Computed values

[HISS] Tl₂CrF₆ in P3̄m1, No. 164, (101̄1) slab, 10.4 Å thick: magnetic moment per atom = 0.22 μ_B/atom
[GGA-PBEsol] LaNi₂In in R3̄m, No. 166, (112̄0) slab, 4.4 Å thick: E_vac − EF = 3.89 eV
[MN15-L] MgInAl in I4mm, neutral In vacancy, 27-atom cell: average DOS within approximately ±0.4 eV of the Fermi level = 0.445 states/eV per atom
[rev-vdW-DF2] RhSeI in P2₁/m, No. 11, two-dimensional crystal, 1L: cleavage energy Ecl = 0.26 J/m²
[vdW-DF3-opt2] Zr₂RuGa₃ in P6₃/mmc, No. 194, (101̄0) slab, 4.5 Å thick: E_vac − EF = 3.74 eV
[mBEEF] CaAg2Se2 in P-3m1: harmonic mean of the directional hole effective masses = 0.705 m0
[GGA-PBEsol] BiSb₃Te₆ in C2, No. 5: average DOS within approximately ±0.4 eV of the Fermi level = 0.583 states/eV per atom
[GGA-PBEsol] PdTl₂Br₂Cl₄ in I4/mmm, No. 139: formation enthalpy = -0.73 eV atom⁻¹
[HSE06] Fe₄Co₃ in I4/mmm, No. 139, (100) slab, 5.6 Å thick: calculated band-gap energy = 0.00 eV
[HSE06] TaNi₄P₂ in P4₂/mnm, No. 136, neutral phosphorus vacancy (VP), 28-atom simulation cell, with respect to the elemental phases (remark: doubtful: it includes the strain energy of another functional's geometry): formation energy E_f = 3.96 eV
[r²SCAN] Mg₃Nb₆O₁₁ in P3̄m1, No. 164, phosphorus replacing oxygen (PO) (next to 1 Mg and 3 Nb), site fraction 1/22: unit-cell edge length a = 6.088 Å, cell length c = 7.590 Å, average distance from the impurity site to the 4 nearest atoms = 2.422 Å, volume change per atom = 2.983 %
[TASK] Bi2PoSe2 in R3m, sheet, 2 layers (remark: doubtful): conduction band minimum below the vacuum level = 5.61 eV
[r²SCAN] Cu₂HgSnTe₄ in Fmm2, No. 42: atomic volume = 30.3 Å3/atom
[HISS] MgZrSe₂ in P6₃/mmc, No. 194: calculated smallest direct gap = 1.385 eV
[GGA-PBEsol] Ba₂PtNi in R3m, No. 160, (112̄0) slab, 8.6 Å thick: average nearest-neighbor distance = 2.747 Å, film thickness t from the outermost nuclear positions = 6.676 Å, closest atom–atom distance = 2.406 Å
[r²SCAN] BePb₃S₄ in P4̄3m, No. 215: atomic volume = 28.8 Å3/atom